DFT results

amorphous SiO2 with 4.1 OH/nm², reaction WF6 → WF5* + F* at a full inhibitor layer of acetic acid (bound by AcOH + OH* → C2H3O2* + H2O; 3.4 per nm²), in-plane cell area 1.45 nm² | optB88-vdW//r2SCAN+rVV10 (remark: not checked against measurements; one patch of a glass that a learned potential made; the slab has a lower form) | transition-state energy (relative to the separated reactants) 0.67 eV | activation barrier (from the adsorbed state) 1.18 eV | shift of the transition-state energy by the inhibitor (inhibited less uninhibited surface, each at its best site) 0.28 eV
a-Si3N4 surface bearing 4.3 NH2 groups and 4.3 NH groups per nm², reaction [C5H9O2]* + Mo(CO)6 → [C5H9O2]Mo(CO)5* + CO at a full inhibitor layer of pivalic acid (bound by tBuCOOH + NH2* → C5H9O2* + NH3; 3.4 per nm²), in-plane cell area 1.16 nm² | r2SCAN+rVV10 (remark: not checked against measurements; from a constrained structure, not a true saddle; its edge-sharing tetrahedra may be unusually reactive; one patch of a glass that a learned potential made; the slab has a lower form) | transition-state energy (relative to the separated reactants) 1.35 eV | activation barrier (from the adsorbed state) 1.71 eV